Crystal	Case	Method	Remark	Energy of reaction for ligand uptake [eV]
GaF3(01-12) at its sixfold site	reaction Ga(acac)2* + F* + Sn(acac)2(g) → Ga(acac)3* + SnF(acac)(g) at a top Ga atom (originally bonded to 6 F), 2.01 nm² cell	r2SCAN+rVV10	not checked against measurements; a state may be metastable	1.00